Computed values

We ran TASK on C interstitial (C_i) near the interface, nitrided SiO₂ on 4H-SiC polar faces (2.2 Å into the amorphous SiO2 from interface 2, the C face, (000-1), of 4H-SiC against nitrided SiO2, bonded to 1 O + 1 Si at charge +2, bonded to 1 O + 2 Si at charge -2) (remark: one site in one model; a metastable level in HSE06; includes a wider rearrangement of the stack; its rebonding leaves an atom further out short of a bond; the defect moves or rebonds away from this site; not converged with the cell's size; the same calculation in HSE06 missed its lab check) and found that its transition level above valence band of 4H-SiC (0/-1) is 2.96 eV and its transition level above valence band of 4H-SiC (-1/-2) is 2.86 eV.